formula, space group, system, functional, remark, result
"HfO2(-111) (monoclinic, hydroxylated, 2.3 terminal OH nm⁻² + 2.3 bridging OH nm⁻²)", -, "C atom (in C16H41HfN4; bonded to 2 H, N and C; C-N 1.47 Å, C-C 1.52 Å; one of 5 alike) of reacted Hf(NEt2)4 (turned into C16H41HfN4 (with H from the slab, on O)), adsorbed at an areal density of 0.57/nm²", r2SCAN on r2SCAN+rVV10 geometries, other products may be lower, "Bader charge of C (ground state) 0.37 e; Bader charge of C (with the core hole, counting its charge) -0.72 e; adsorbate's gain of Bader electrons with the core hole (which overstates the charge transfer) 0.11; range of the initial-state C 1s shifts over the like atoms (highest less lowest) 0.19 eV"
amorphous SiO2 bearing 2.1 trimethylsiloxy (OSiMe3) groups and 2.1 OH per nm², -, "surface C atom (bonded to 3 H, and to C of the adsorbate; 0.2 Å above the adsorbate-free surface's top heavy atom) beside reacted MeCHO (turned into C3H7O (with CH3 from the slab, on Si)), adsorbed at an areal density of 0.69/nm²", r2SCAN on r2SCAN+rVV10 geometries, "one small patch, and a learned potential made the glass; the surface is metastable, as it has a lower form; other products may be lower", "Bader charge of C (ground state) 0.10 e; Bader charge of C (with the core hole, counting its charge) -1.12 e"
surface-hydroxylated (0001) α-Al2O3 (areal density of bridging OH = 15.3 nm⁻²), -, "C atom (in a molecule with no bond to the surface; bonded to 3 H and C; one of 2 alike) of intact adsorbed tricarbonyl(2,3-dimethylbutadiene)ruthenium, adsorbed at an areal density of 0.73/nm²", r2SCAN on r2SCAN+rVV10 geometries, -, "Bader charge of C (ground state) 0.01 e; Bader charge of C (with the core hole, counting its charge) -1.12 e; adsorbate's gain of Bader electrons with the core hole (which overstates the charge transfer) 0.05"
"dimer-reconstructed Si0.5Ge0.5(100) bearing OH on Si and H on Ge in all dimers, in an alternating left-right pattern along the row", -, "C atom (in C8H25N4Zr; bonded to 3 H and N; one of 8 alike) of reacted Zr(NMe2)4 (turned into C8H25N4Zr (with H from the slab, on O)), adsorbed at an areal density of 0.82/nm²", r2SCAN on r2SCAN+rVV10 geometries, one random arrangement of the alloy; other products may be lower, "Bader charge of C (ground state) 0.31 e; Bader charge of C (with the core hole, counting its charge) -0.80 e; adsorbate's gain of Bader electrons with the core hole (which overstates the charge transfer) 0.08; range of the initial-state C 1s shifts over the like atoms (highest less lowest) 0.54 eV"
uncovered (110) face of tungsten, -, "C atom (bonded to 3 H and Si; one of 3 alike) of intact adsorbed SiMe3(NEt2), adsorbed at an areal density of 0.88/nm²", r2SCAN on r2SCAN+rVV10 geometries, -, "Bader charge of C (ground state) -0.75 e; Bader charge of C (with the core hole, counting its charge) -1.45 e; adsorbate's gain of Bader electrons with the core hole (which overstates the charge transfer) 0.40; range of the initial-state C 1s shifts over the like atoms (highest less lowest) 0.08 eV"
Mo (molybdenum), #229, "(100) cleavage through a layer of interstitial C, C in the uncleaved crystal, C areal density 2.52 nm⁻², i.e. 1 per 4 primitive 2D cells, uncharged cell, interlayer spacing 1.58 Å at the cut", r2SCAN meta-GGA, r2SCAN probably overstates the clean faces' magnetism, Bader charge of C -1.53 e; shortest C-Mo distance 1.966 Å; expansion normal to the sheet 0.23 Å